CrSn2TaO6 (space group R3) / r2SCAN meta-GGA / maximum on-site magnetic moment 2.38 μ_B / saturation magnetic polarisation Js 0.00 T / energy advantage of parallel spin alignment over the best alternative arrangement -2 meV per magnetic atom
MnOBr (space group P21/m) / r2SCAN+rVV10 / maximum on-site magnetic moment 3.23 μ_B / saturation magnetic polarisation Js 0.00 T / energy advantage of parallel spin alignment over the best alternative arrangement -38 meV per magnetic atom